Calculated properties

Crystal & Symmetry & System & Functional & Remark & Energy of substitution [eV] \\
\hline
rhombohedral lithium lanthanum iron oxide (LiLa2FeO6) & R-3, #148 & Ru_{Fe}, substituted fraction x = 1/4 & vdW-DF-cx & not the ground state; doubtful: it includes the strain energy of another functional's geometry & 1.31 \\
monoclinic titanium tin platinum sulfide (TiSnPt2S8) & P2/m, #10 & Rh_{Pt} (site 1 of 2), substituted fraction x = 1/4 & rev-vdW-DF2 & - & 0.28 \\
hexagonal Ti4AuAsN2 & P-6m2, #187 & Sn_{As}, substituted fraction x = 1/4 & DFT-PBEsol & - & 1.55 \\
rhombohedral intermetallic Hf2MnCo3 & R-3m, #166 & Ir_{Co}, substituted fraction x = 1/12 & hybrid DFT (HSE06) & doubtful: it includes the strain energy of another functional's geometry & -1.68 \\